Formula & Space group & System & Theory & Ionization energy [eV] \\
\hline
orthorhombic H1 Mg1 N1 & No. 40 & (110)-oriented surface, slab thickness = 5.3 Å & WC & 4.42 \\
Mg2Zn3S4Se & Cm & (010) surface, 3.9 Å film & r²SCAN & 6.53 \\